Simulation summary

Within the study of adsorption in HSE06+D4 (starting from r2SCAN's structures), the (100) surface plane of NaCl-type ScSb is found to have an E$_{ads}$(O) from HSE06+D4 of -0.46 eV.